formula & space group & case & theory & remark & static dielectric constant κ \\
\hline
Li₃MoO₃F₃ & R3 & ε_biax = +2% in the (0001) plane & r²SCAN & - & 11 \\
Ga₂AlBP₄ & R3m & ε_biax = -2.25% in the (112̄0) plane & r²SCAN & doubtful & 11 \\
CsRbN3I & P4212 & - & r²SCAN & - & 6 \\
Lu₂BiAsO₈ & C2 & ε_biax = -2.4% in the (001) plane & r²SCAN & - & 16 \\
MgCd3S3Se & P3m1 & +1.2% biaxial strain in the (0001) plane & r²SCAN & - & 9 \\
Li₄BaP₂ & R3̄m & - & PBEsol & - & 21 \\
Sc2MgO4 & R3m & - & r²SCAN+D3(BJ)-ATM & - & 18 \\
SrCaO2 & I41/amd & - & PBEsol & - & 23 \\